First-principles data

When a defect pair of F incorporated on the O sublattice and O on the N site in sinoite (Si₂N₂O) (charge +1, spin 1/2, about C1 symmetry, nucleus: N with 3 Si at 1.71 to 1.75 Å, 1.71 Å from the atom with the most spin) is calculated with HSE06 (remark: this charge is never the stable one), the nitrogen-14 hyperfine interaction tensor eigenvalue closest to zero is 18.0 MHz, the ¹⁴N A-tensor eigenvalue of intermediate magnitude is 18.2 MHz, the principal ¹⁴N hyperfine coupling constant of largest magnitude is 26.5 MHz and the core spin-polarisation contribution to the ¹⁴N Fermi contact term is -2.26 MHz.
When Pd incorporated on the Si sublattice in β-Si₃N₄ (space group P6₃/m, no. 176) (charge -2, spin 1, about Cs symmetry, nucleus: N with 3 Si at 1.73 to 1.77 Å, 3.11 Å from the atom with the most spin) is calculated with HSE06, the nitrogen-14 hyperfine interaction tensor eigenvalue closest to zero is 2.77 MHz, the ¹⁴N A-tensor eigenvalue of intermediate magnitude is 2.80 MHz, the principal ¹⁴N hyperfine coupling constant of largest magnitude is 4.55 MHz and the core spin-polarisation contribution to the ¹⁴N Fermi contact term is -0.41 MHz.
We ran HSE06 on Hf on Al's site next to Hf on Al's site in wurtzite AlN (space group P63mc) (charge -1, spin 1/2, about Cs symmetry, nucleus: N with 2 Al at 1.77 to 1.83 Å and 2 Hf at 2.09 Å, 2.09 Å from the atom with the most spin) and found that its nitrogen-14 hyperfine interaction tensor eigenvalue closest to zero is -0.67 MHz, its ¹⁴N A-tensor eigenvalue of intermediate magnitude is -0.73 MHz, its principal ¹⁴N hyperfine coupling constant of largest magnitude is 5.19 MHz and its core spin-polarisation contribution to the ¹⁴N Fermi contact term is -1.49 MHz.